Simulation summary

formula, symmetry, system, method, remark, maximum zone-center phonon frequency (no LO-TO splitting) [cm^-1]
hcp Ag, P63/mmc, "+1% uniaxial strain along [0001], other dimensions held", EAM (force field), without LO-TO splitting, 158
monoclinic TiSiO₄, P2, under uniaxial strain of -3% in the [001] direction, rigid-ion Morse (force field), without LO-TO splitting, 1025
tetragonal GaInHgTe₄, I4̄, +2.25% (001) biaxial strain, r2SCAN, without LO-TO splitting, 204
tetragonal Al₃C₂F, P4̄m2, -, PET-OMat-S (machine-learned potential), without LO-TO splitting, 588
monoclinic PtSnS₄, P2/m, under 4 GPa pressure, PBE+D3(BJ), without LO-TO splitting, 348
tetragonal Al₂CoRu, P4/mmm, -, PBEsol, without LO-TO splitting, 386
hexagonal CuTi, P6̄m2, -1.6% (0001) biaxial strain, PBEsol, without LO-TO splitting, 254
trigonal InCuAgNi₃, P3m1, -, MACE-MPA-0 (machine-learned potential), without LO-TO splitting, 214